Simulation summary

formula, symmetry, theory, real part of the refractive index, linear birefringence
double perovskite ReBa2LiO6, -, "r²SCAN, of the electrons alone, at long wavelengths", 2.075, 0.000
SbB15Se16, #8, "r²SCAN, of the electrons alone, at long wavelengths", 2.815, 0.911